First-principles data

Task: estimate the DFT (r2SCAN) result for Sr2Cu3AgSn4 (space group P-4m2).
Answer: mean atoms-in-molecules (AIM) charge on Sr 1.40 e, mean atoms-in-molecules (AIM) charge on Cu -0.41 e, mean atoms-in-molecules (AIM) charge on Ag -0.52 e and mean atoms-in-molecules (AIM) charge on Sn -0.26 e

Task: estimate the DFT (r2SCAN) result for MgZn2Al (space group P4/mmm).
Answer: mean atoms-in-molecules (AIM) charge on Mg 1.58 e, mean atoms-in-molecules (AIM) charge on Zn -0.78 e and mean atoms-in-molecules (AIM) charge on Al -0.01 e